{"formula": "In3PtLa", "sg": "I4mm", "xc": "r2SCAN meta-GGA", "number of 5d electrons per lanthanum atom in filled states": 2.0, "occupied La 5d band centre relative to EF [eV]": -2.15, "number of 4f electrons per lanthanum atom in filled states": 0.2, "occupied La 4f band centre relative to EF [eV]": -1.45, "number of 5d electrons per platinum atom in filled states": 9.0, "occupied Pt 5d band centre relative to EF [eV]": -3.20}
{"formula": "CH3O7PrS", "sg": "P4_3", "xc": "r2SCAN+rVV10", "number of 5d electrons per praseodymium atom in filled states": 1.1, "mean energy of the filled praseodymium 5d states measured from the valence band edge [eV]": -3.85, "number of 1s electrons per hydrogen atom in filled states": 0.5, "mean energy of the filled hydrogen 1s states measured from the valence band edge [eV]": -6.11, "number of 2p electrons per carbon atom in filled states": 1.9, "mean energy of the filled carbon 2p states measured from the valence band edge [eV]": -5.87}